Formula	Space group	System	Functional	Remark	Result
InGaZnO4 (indium gallium zinc oxide)	P2/m	Sn_Ga-Al_Ga pair, row-ordered Ga/Zn, charge state +1	DFT-r2SCAN	-	Bader charge of one Zn atom 2.8 Å from the defect center 1.32 e; Bader charge of one O atom 3.3 Å from the defect center -1.44 e; Bader charge of one Ga atom 3.5 Å from the defect center 1.92 e; Bader charge of one O atom 3.5 Å from the defect center -1.29 e; Bader charge of one Ga atom 3.6 Å from the defect center 1.92 e; Bader charge of one Zn atom 4.2 Å from the defect center 1.33 e
clean wurtzite ZnO(10-10)	-	surface Zn atom (bonded to 3 O, and to N of the adsorbate; 0.2 Å above the adsorbate-free surface's top heavy atom) beside the adsorbed product of the step SiMe3(NMe2) → SiMe3* + NMe2*, surface coverage 0.75 nm⁻²	r²SCAN on r²SCAN+rVV10 geometries	the product may have lower forms	Bader atomic charge q(Zn) in the electronic ground state 1.24 e; Bader charge of Zn with the core hole (hole charge included) 1.76 e